Calculated properties

formula, symmetry, functional, result
triclinic PdS2Cl6, "P-1, no. 2", DFT-HSE06, calculated minimum vertical gap between the valence and conduction bands 2.85 eV; calculated band gap in the presence of spin-orbit coupling 2.82 eV
TlGdW2O8, C2/c, DFT-HSE06, calculated minimum vertical gap between the valence and conduction bands 4.43 eV; calculated band gap in the presence of spin-orbit coupling 4.28 eV
Rb(NH3)2Br, C2/c, r²SCAN+rVV10, calculated minimum vertical gap between the valence and conduction bands 4.64 eV
MnAlBr5, C2/c, DFT-HSE06, calculated minimum vertical gap between the valence and conduction bands 4.30 eV